Calculated properties

hexagonal Zr$_4$GaSnN$_2$ [P$\bar{6}$m2]; r²SCAN; ε″ (interband, 0.5 eV) 50; ε″ (interband, 0.75 eV) 36; ε″ (interband, 1 eV) 30; ε″ (interband, 1.25 eV) 23; ε″ (interband, 1.5 eV) 19; ε″ (interband, 2 eV) 21
tetragonal HoMn$_2$Si$_2$ [I4/mmm]; r²SCAN; ε″ (interband, 0.5 eV) 29; ε″ (interband, 0.75 eV) 32; ε″ (interband, 1 eV) 29; ε″ (interband, 1.25 eV) 23; ε″ (interband, 1.5 eV) 22; ε″ (interband, 2 eV) 17